Computed values

Au2SnS3 (Cc) / PET-OMat-S (machine-learned potential) / formation energy -0.23 eV/atom
BeZnO2 (C2/m) / GGA-PBEsol / calculated band gap 2.35 eV